crystal & symmetry & theory & result \\
\hline
hexagonal Mn$_{3}$Nb$_{2}$Si & P6$_{3}$/mmc & r²SCAN & Bader partial charge averaged over Nb sites 0.83 e; Bader partial charge averaged over Mn sites -0.26 e; Bader partial charge averaged over Si sites -0.87 e \\
orthorhombic ZrAlBa$_{2}$S$_{5}$ & Cmc2$_{1}$ & r2SCAN+rVV10 & Bader partial charge averaged over Ba sites 1.46 e; Bader partial charge averaged over Al sites 2.33 e; Bader partial charge averaged over Zr sites 1.95 e; Bader partial charge averaged over S sites -1.44 e \\
trigonal InAg$_{6}$La$_{2}$ & P$\bar{3}$m1 & r²SCAN & Bader partial charge averaged over La sites 1.51 e; Bader partial charge averaged over Ag sites -0.48 e; Bader partial charge averaged over In sites -0.16 e \\
monoclinic CeLaTl$_{2}$S$_{4}$ & P2/m & r2SCAN+rVV10 & Bader partial charge averaged over Tl sites 0.60 e; Bader partial charge averaged over La sites 1.90 e; Bader partial charge averaged over Ce sites 1.87 e; Bader partial charge averaged over S sites -1.24 e \\
orthorhombic SnPdZr & Pnma & r²SCAN & Bader partial charge averaged over Zr sites 1.50 e; Bader partial charge averaged over Pd sites -0.91 e; Bader partial charge averaged over Sn sites -0.59 e \\
YPd2F11 & I4/mcm & r²SCAN & Bader partial charge averaged over Y sites 2.47 e; Bader partial charge averaged over Pd sites 1.95 e; Bader partial charge averaged over F sites -0.58 e \\
hexagonal Ir$_{3}$Y$_{2}$Si & P6$_{3}$/mmc & r²SCAN & Bader partial charge averaged over Y sites 1.66 e; Bader partial charge averaged over Ir sites -1.31 e; Bader partial charge averaged over Si sites 0.60 e \\
C13H16Cl2N4O4S & P-1 & r2SCAN+rVV10 & Bader partial charge averaged over C sites 0.45 e; Bader partial charge averaged over H sites 0.09 e; Bader partial charge averaged over O sites -1.29 e; Bader partial charge averaged over N sites -1.35 e; Bader partial charge averaged over S sites 3.65 e; Bader partial charge averaged over Cl sites -0.23 e \\
monoclinic lead manganite (PbMnO$_{3}$) & P2/c & r2SCAN+U+rVV10 & Bader partial charge averaged over Pb sites 1.35 e; Bader partial charge averaged over Mn sites 1.96 e; Bader partial charge averaged over O sites -1.10 e \\
Sr6AgN & C2/m & r2SCAN+rVV10 & Bader partial charge averaged over Sr sites 0.71 e; Bader partial charge averaged over Ag sites -2.14 e; Bader partial charge averaged over N sites -2.09 e \\
NbRuGe & P-62m & r²SCAN & Bader partial charge averaged over Nb sites 1.23 e; Bader partial charge averaged over Ru sites -0.66 e; Bader partial charge averaged over Ge sites -0.57 e \\
rhombohedral Ga$_{3}$TcMg$_{2}$ & R$\bar{3}$m & r²SCAN & Bader partial charge averaged over Mg sites 1.57 e; Bader partial charge averaged over Tc sites -1.21 e; Bader partial charge averaged over Ga sites -0.64 e \\
orthorhombic AuLaSrSi$_{3}$ & Fmmm & r²SCAN & Bader partial charge averaged over Sr sites 1.39 e; Bader partial charge averaged over La sites 1.48 e; Bader partial charge averaged over Au sites -1.36 e; Bader partial charge averaged over Si sites -0.50 e \\
YSi3 & Cmcm & r²SCAN & Bader partial charge averaged over Y sites 1.59 e; Bader partial charge averaged over Si sites -0.53 e \\
cubic ZnRhFeTa & F$\bar{4}$3m & r²SCAN & Bader partial charge averaged over Ta sites 1.20 e; Bader partial charge averaged over Fe sites -0.19 e; Bader partial charge averaged over Rh sites -1.15 e; Bader partial charge averaged over Zn sites 0.13 e \\
monoclinic PaY$_{2}$Rb$_{2}$Se$_{6}$ & C2/m & r2SCAN+rVV10 & Bader partial charge averaged over Rb sites 0.81 e; Bader partial charge averaged over Y sites 1.97 e; Bader partial charge averaged over Pa sites 2.12 e; Bader partial charge averaged over Se sites -1.28 e \\